| crystal | case | functional | remark | log10 of the high-pressure-limit rate constant (cm³ molecule⁻¹ s⁻¹) at 100 °C | log10 of the high-pressure-limit rate constant (cm³ molecule⁻¹ s⁻¹) at 200 °C | log10 of the high-pressure-limit rate constant (cm³ molecule⁻¹ s⁻¹) at 300 °C | log10 of the high-pressure-limit rate constant (cm³ molecule⁻¹ s⁻¹) at 400 °C |
|---|---|---|---|---|---|---|---|
| gas-phase reaction MoCl5 + SiH3NHSiH3 → Mo(N(SiH3)2)Cl4 + HCl | second reactant: a molecular model of an imide bridge; surface modeled: silicon nitride | transition-state theory with Eckart tunneling on r²SCAN-D4//ωB97X-D3(BJ) (ωB97X-V for some structures) | not checked against measurements | -20.0 | -19.2 | -18.6 | -18.1 |
| gas-phase abstraction pathway from TaCl$_{5}$ + CH$_{3}$ to TaCl$_{4}$ + CH$_{3}$Cl | - | transition-state theory with Eckart tunneling on r²SCAN-D4//ωB97X-D3(BJ) | not checked against measurements; strong spin-orbit coupling is left out | -16.5 | -15.7 | -15.1 | -14.7 |
| gas-phase protolysis Si(CH3)3(N(CH3)2) + CH3OH → Si(CH3)3(OCH3) + HN(CH3)2 | - | transition-state theory with Eckart tunneling on PW6B95-D3(BJ)//ωB97X-D3(BJ) | the same calculation in ωB97M-V missed its lab check on rates | -26.0 | -23.7 | -22.1 | -21.0 |
| the gas-phase reaction Si(CH3)3(N(CH3)2) + cyclo[NHSiH2NHSiH2] → Si(CH3)3(cyclo[NSiH2NHSiH2]) + HN(CH3)2 | second reactant: a molecular model of a silazane ring of two Si; surface modeled: silicon nitride | transition-state theory with Eckart tunneling on PBE0-D3(BJ)//ωB97X-D3(BJ) | not checked against measurements; a structure keeps a stray imaginary mode | -30.3 | -27.3 | -25.3 | -23.9 |
| reaction of Al(CH$_{3}$)$_{2}$Cl with HCl to form Al(CH$_{3}$)Cl$_{2}$ and CH$_{4}$ in the gas phase | - | transition-state theory with Eckart tunneling on ωB97M-V//ωB97X-D3(BJ) | this method missed its lab check on rates | -14.7 | -14.4 | -14.1 | -13.9 |
| gas-phase abstraction pathway from SiH$_{3}$CH$_{3}$ + OH to SiH$_{3}$CH$_{2}$ + H$_{2}$O | - | transition-state theory with Eckart tunneling on r²SCAN-D4//ωB97X-D3(BJ) | - | -9.4 | -9.7 | -9.9 | -10.0 |
| the gas-phase ligand exchange Si(OCH3)4 + BH3 → SiH(OCH3)3 + BH2OCH3 | - | transition-state theory with Eckart tunneling on r²SCAN-D4//ωB97X-D3(BJ) | not checked against measurements; overstated, as the saddle lies below the reactants | -14.5 | -14.3 | -14.2 | -14.1 |
| gas-phase silylation ScCp2Cl + SiH4 → Sc(SiH3)Cp2 + HCl | - | transition-state theory with Eckart tunneling on r²SCAN-D4//ωB97X-D3(BJ) | not checked against measurements | -37.3 | -31.4 | -27.7 | -25.3 |